DFT results

Crystal  Space group  Theory  Remark  Highest Γ-point phonon frequency [cm⁻¹]
Ti3MoN4  R-3m  GFN1-xTB (tight binding)  without LO-TO splitting  438
LaRhPdSbAs  P4/nmm  PET-OMat-S (machine-learned potential)  without LO-TO splitting  244
PtCo3Al4  Im-3m  HSE  doubtful; without LO-TO splitting  370
CdBiO2F  P21/m  SevenNet-0+D3(BJ) (machine-learned potential)  without LO-TO splitting  551
Ir5Pd  P4/mmm  HISS  without LO-TO splitting  208
LaAu2SbAs  P4/nmm  GGA-PBEsol  without LO-TO splitting  191
BaCaBiBr  R-3m  GGA-PBEsol  without LO-TO splitting  169
CuZnO2  P3m1  SevenNet-l3i5 (machine-learned potential)  without LO-TO splitting  413
MgCd5Se2Te4  P3m1  PET-OMat-S (machine-learned potential)  without LO-TO splitting  259
Pb2SnTiO6  R3m  SevenNet-l3i5 (machine-learned potential)  without LO-TO splitting  736
Sn2MnSe3S3  Cm  rVV10  without LO-TO splitting  287
MnFe2  Cmcm  GGA-PBEsol  without LO-TO splitting  324